When Ni on one Si site 5.1 Å below the Si-terminated C49-TiSi$_{2}$(021) surface (axes a < c < b) is calculated with RPBE on rescaled rev-vdW-DF2 geometries (remark: the same calculation in rev-vdW-DF2 missed its lab check on pure metals; the real surface would probably be partly covered by its own adatoms), the substitution energy (Ni taken from ferromagnetic solid Ni, Si returned to solid Si) is 0.12 eV.

We ran r²SCAN with semicore states on an In atom (bonded to 6 O at 2.11 to 2.30 Å) in amorphous 3:1:1 indium-gallium-zinc oxide (defect-free, quenched sample 7) (remark: such values missed their lab check, which had only other elements; a learned potential made the glass) and found that its quadrupole coupling C_Q of ¹¹⁵In is 197 MHz.

We ran r²SCAN on a Ga atom (bonded to 4 O; 3.79 Å from the defect) at interstitial H (charge +1; as a hydroxyl; nearest metals In at 2.5 Å, In at 2.6 Å, In at 2.7 Å, Ga at 2.8 Å and Ga at 2.8 Å) in amorphous ternary oxide containing indium and gallium in a mole ratio of 1 to 1 (remark: such values missed their lab check; a learned potential made the glass; includes a lasting rearrangement of the glass) and found that its quadrupole coupling C_Q of ⁷¹Ga is -17.7 MHz and its field-gradient asymmetry η is 0.64.

We ran LAK on r²SCAN geometries on an O atom (bonded to 2 In and 2 Ga at 2.03 to 2.25 Å) in amorphous ternary oxide containing indium and gallium in a mole ratio of 2 to 1 (defect-free, quenched sample 4) (remark: such values missed their lab check; a learned potential made the glass; the sign means little, as η is near 1) and found that its quadrupole coupling C_Q of ¹⁷O is 1.09 MHz.

When a W$_{i}$ center in zinc-blende gallium monoarsenide (charge +1, spin 1/2, about C3v symmetry, nucleus: Ga with 4 As at 2.37 to 2.48 Å and 1 W at 2.74 Å, 2.74 Å from the atom with the most spin) is calculated with r²SCAN on HSE06 geometries, the net spin on the atom (in its Voronoi cell) is 0.015 electrons.

When a Zn atom (bonded to 4 O; 3.87 Å from the defect) at interstitial H (charge -1; as a hydroxyl; nearest metals Ga at 2.4 Å, Zn at 2.4 Å, In at 2.5 Å, In at 2.8 Å and Ga at 3.3 Å) in amorphous phase of InGaZnO$_{4}$ (3 K/ps quench) is calculated with HSE06 on r²SCAN geometries (remark: such values missed their lab check; a learned potential made the glass; it may ionize in a larger cell; metals trap two of the electrons, and in HSE06 such forms are almost never as stable as charge +1; includes a lasting rearrangement of the glass; the sign means little, as η is near 1), the quadrupole coupling C_Q of ⁶⁷Zn is 24.5 MHz.

We ran HSE on a Co$_{Hf}$ center in ordered Hf$_{0.5}$Zr$_{0.5}$O$_{2}$ in Pc (polar orthorhombic phase, Hf and Zr in alternate (001) planes, charge +1, spin 1, about C1 symmetry, nucleus: O with 1 Co at 1.85 Å and 2 Zr at 2.09 to 2.21 Å, 1.85 Å from the atom with the most spin) (remark: a lower, rearranged state exists; the ground state is unsure) and found that its net p spin on the atom (in its PAW sphere) is -0.006 electrons.

When a Ga atom (neighbours O at 1.86, 1.91, 1.98 and 2.13 Å; H at 1.66 Å; nearest metal Zn at 3.15 Å; 1.66 Å from the defect) at an O vacancy holding two H (charge 0; as two H on metals; the missing O was bonded to 2 In, 1 Ga and 1 Zn; nearest metals In at 2.0 Å, In at 2.2 Å, Ga at 2.3 Å, Zn at 2.8 Å and Ga at 3.3 Å) in amorphous In-Ga-Zn oxide (In:Ga:Zn = 3:1:2) is calculated with r²SCAN (remark: such values missed their lab check; a learned potential made the glass; includes a lasting rearrangement of the glass), the quadrupole coupling C_Q of ⁷¹Ga is 13.2 MHz and the field-gradient asymmetry η is 0.56.

We ran r²SCAN on an O atom (bonded to 2 In and 1 Ga; 2.71 Å from the defect) at an O vacancy holding two H (charge 0; as two H on metals; the missing O was bonded to 1 In and 2 Ga; nearest metals In at 1.9 Å, Ga at 2.0 Å, Ga at 2.5 Å, Ga at 3.2 Å and Ga at 3.6 Å) in amorphous 2:3:1 indium-gallium-zinc oxide (remark: such values missed their lab check; a learned potential made the glass; includes a lasting rearrangement of the glass) and found that its quadrupole coupling C_Q of ¹⁷O is 4.35 MHz and its field-gradient asymmetry η is 0.17.

When a Zn atom (bonded to 4 O at 1.96 to 2.01 Å) in amorphous ternary oxide containing indium and zinc in a mole ratio of 1 to 3 (defect-free, quenched sample 7) is calculated with r²SCAN with semicore states (remark: such values missed their lab check; a learned potential made the glass; the sign means little, as η is near 1), the quadrupole coupling C_Q of ⁶⁷Zn is -18.2 MHz.

We ran RPBE//rev-vdW-DF2 on the formation of 2 NH$_{2}$* from N$_{2}$H$_{4}$* on Ir(211) with acac preadsorbed at an areal density of 1.6 nm⁻² (1.82 nm² cell, acac: acetylacetonate) (remark: the layer has a lower arrangement that the search missed; the layer rearranges into a higher form than its reference, and a lower one may exist; the search may have missed a lower arrangement of the layer; any barrier to entering the layer is left out) and found that its energy of the transition state relative to the gas-phase reactant is -1.22 eV.

We ran r²SCAN with HSE06 band edges on Na on Ge's site in zinc-blende GeSi in F-43m and found that its transition level above valence band (+1/0) is 0.27 eV and its transition level below conduction band (+1/0) is 0.82 eV.

When gaseous SeH(OMe) (name: hydrido(methoxo)selenium) is calculated with G0W0@ωB97X-D3(BJ)//ωB97X-D3(BJ), the binding energy of occupied level 7 (counted from the highest, with levels of like energy grouped) is 16.4 eV.

When intact adsorbed octafluorocyclobutane on am-Al$_{2}$O$_{3}$ with a surface OH concentration of 7.2 per nm² (coverage 0.90 per nm²) is calculated with r²SCAN on r²SCAN+rVV10 geometries (remark: one small patch, and a learned potential made the glass; the surface is metastable, as it has a lower form; a bond of the surface opens), the shift of the vacuum level by the adsorbate (relative to the adsorbate-free surface) is 0.03 eV.

When dissociative electron ionization of gas-phase BF$_{3}$(py) in which the charge goes to the released pyridine, with neutral BF$_{3}$ and 2 outgoing electrons (py: pyridine) is calculated with CCSD(T)//ωB97X-D3(BJ) (remark: not checked against measurements), the thermochemical threshold energy at 0 K is 10.19 eV.

We ran RPBE//r²SCAN+rVV10 on the ligand transfer Cl* + Hhfac → hfac* + HCl, which hands hfac to a top Ga atom (originally bonded to 3 N and 2 Cl) on GaN(0001) with three Cl for every four top Ga atoms (1.05 nm² cell) (remark: not checked against measurements; the polar slab has an unscreened field) and found that its adsorption energy before reaction (negative if bound) is 0.28 eV and its reaction energy (from the separated reactants to the separated products, in the surface's lowest form found) is 1.93 eV.

When zinc blende AlN with Li on 16.7% of the cation sites and Ta on 16.7% of the cation sites (stress-free, one quasi-random Al32Li8Ta8N48 cell) is calculated with HSE06 on r²SCAN+rVV10 geometries (remark: this method missed its lab check), the calculated band gap (counting any defect levels) is 1.59 eV.

When the band of the symmetric C-H stretch of CH3 bonded to C (one mode per cell) at the reacting site after the step ZnEt2 → ZnEt* + Et* on (2×2)-O/Ru(0001), 0.25 ML in hcp hollow sites (1.0 nm² cell) is calculated with rev-vdW-DF2 (remark: the product may have lower forms), the mean length of the stretching bonds is 1.105 Å.

We ran RPBE//r²SCAN+rVV10 on the reaction Sc(NMe2)* + F* + Ga(NMe2)3(g) → Sc(NMe2)2* + GaF(NMe2)2(g) at a top Sc atom (originally bonded to 6 F) on ScF$_{3}$(100) (6-fold coordinated site) (1.62 nm² cell) (remark: not checked against measurements; a state may be metastable) and found that its reaction energy of the ligand's uptake is 1.12 eV.

We ran r²SCAN on BP (F-43m) with Be on 3.12% of the B sites (1.3×10²¹ cm⁻³) (periodic array of neutral dopants, at the undoped r2SCAN lattice) (remark: not checked against measurements) and found that its change from spin-orbit coupling in the Fermi level's depth in the band (undoped host with as many holes in rigid bands) is 0.014 eV.

When the reaction Al(CH3CH(CH2)CH3)(iPr-amd)* → Al(iPr-amd)* + CH3CH(CH2)CH3* on Al/Cu-terminated η2-CuAl(001) (axes b < c < a) (iPr-amd: N,N'-diisopropylacetamidinate) is calculated with r²SCAN+rVV10//rev-vdW-DF2 (remark: this method puts whole depositions too far uphill), the reaction energy (each species adsorbed separately) is 0.61 eV.

When Ca adatom on free-standing 1H-MoTe$_{2}$ monolayer with a Mo monovacancy (where it lands, in a periodic sheet of 62 atoms) is calculated with HSE06+rVV10 on r²SCAN+rVV10 geometries, the highest filled level relative to the vacuum (on the atom's side) is -4.22 eV and the lowest empty level relative to the vacuum (on the atom's side) is -3.59 eV.

We ran BEEF-vdW on rev-vdW-DF2 geometries on an ordered monolayer of the carboxylic acid C5H10O2 (R-COOH → RCOO* + ½ H2, R = butyl) on bare Ni(111) surface (remark: not checked against measurements; a small difference, which magnifies errors) and found that its reaction energy per added molecule (on going from 3.85 to 4.81 per nm², negative if favourable) is -0.9 eV and its reaction energy per added molecule (on going from 4.81 to 5.50 per nm², negative if favourable) is 0.5 eV.

We ran rev-vdW-DF2 on SiBrCl* → SiBr* + Cl* on the Sc/Si-terminated ScSi(010) surface (lattice constants c < a < b) (remark: the barrier may be far too high, as the path may not begin at the reactant's lowest pose; the saddle is mainly another motion than the bond's breaking) and found that its Cl-Si distance in the transition state (breaking bond) is 2.20 Å, its magnitude of the transition state's imaginary frequency (rigid slab) is 48 cm-1, its net Bader charge on the adsorbate in the transition state is -1.26 e and its zero-point correction to the forward barrier is 0.00 eV.